Formula	Symmetry	Theory	Index of refraction (n)	Birefringence
BiO<sub>6</sub>Sr<sub>2</sub>Y	Fm-3m, no. 225	r2SCAN, of the electrons alone, at long wavelengths	2.010	0.000
cubic calcium hexafluorozirconate	Fm-3m, no. 225	r2SCAN, of the electrons alone, at long wavelengths	1.378	0.000
Rb<sub>2</sub>PbF<sub>6</sub> (rubidium hexafluoroplumbate)	P-3m1, no. 164	r2SCAN, of the electrons alone, at long wavelengths	1.500	0.025
BiF<sub>6</sub>K<sub>3</sub>	Fm-3m, no. 225	r2SCAN, of the electrons alone, at long wavelengths	1.440	0.000